Simulation summary

Crystal, Symmetry, System, Method, Remark, Result
cubic Laves phase Cr₂Nb, -, "sodium dopant on a chromium site, 1/16 substitution", r2SCAN meta-GGA, -, density of states within about 0.4 eV of the Fermi level 0.828 states/eV per atom
SrH₂PbO₂Br₂, Cm, "(010) facet, 6.0 Å slab", TM, doubtful: it includes the strain energy of another functional's geometry, surface energy 0.56 J/m2
wurtzite-stannite Cu₂MgSiSe₄, -, "tungsten dopant on a silicon site, 1/4 substitution", DFT (PBEsol), -, substitution energy 2.59 eV
PdAu2Sn2Sb2, C2/m, "(110) surface, 11.8 Å film", AM05, -, density of states within about 0.2 eV of the Fermi level 0.376 states/eV per atom